Bi24V2O41 (P222), Mn on Bi's site | r²SCAN, against HSE06's band edges | defect acceptor level above the valence band edge: 2.29 eV
Ba3Te2O9 (P63/mmc), V on Te's site | r²SCAN, against HSE06's band edges | defect acceptor level above the valence band edge: 1.53 eV | deepest defect energy level (above the VBM or below the CBM, whichever is closer): 1.53 eV | defect PL peak position: 1.58 eV | classical capture barrier: 0.45 eV
RhSe2Cl7 (P21/c), Na on Rh's site | r²SCAN+rVV10, against HSE06's band edges | defect acceptor level above the valence band edge: 2.11 eV | deepest defect energy level (above the VBM or below the CBM, whichever is closer): 1.14 eV
SnGe7Te8 (R3m), Bi on Te's site | a hydrogen-like model (on r²SCAN+rVV10's band mass) (remark: a hydrogen-like estimate) | defect acceptor level above the valence band edge: 0.00 eV | deepest defect energy level (above the VBM or below the CBM, whichever is closer): 0.00 eV
Mg2PN3 (Cmc21), Si on P's site | r²SCAN, against HSE06's band edges | defect acceptor level above the valence band edge: 0.74 eV | deepest defect energy level (above the VBM or below the CBM, whichever is closer): 0.74 eV
Be2Sn2AsP3 (C2, no. 5), germanium dopant on a phosphorus site (Ge_P) | r²SCAN, against HSE06's band edges | defect acceptor level above the valence band edge: 0.27 eV | deepest defect energy level (above the VBM or below the CBM, whichever is closer): 0.27 eV | defect PL peak position: 1.06 eV | classical capture barrier: 1.83 eV
HgGa4P4Se (R3m, no. 160), copper dopant on a mercury site (Cu_Hg) | a hydrogen-like model (on r²SCAN's band mass) (remark: a hydrogen-like estimate) | defect acceptor level above the valence band edge: 0.05 eV | deepest defect energy level (above the VBM or below the CBM, whichever is closer): 0.05 eV
YScO3 (Ibca), interstitial Al | r²SCAN, against HSE06's band edges | defect acceptor level above the valence band edge: 4.91 eV | deepest defect energy level (above the VBM or below the CBM, whichever is closer): 1.55 eV